Computed values

- tetragonal Ta₃Nb₃V₂Ir₈Ge₈ (P4̄): r²SCAN cell volume per atom 17.5 Å³ per atom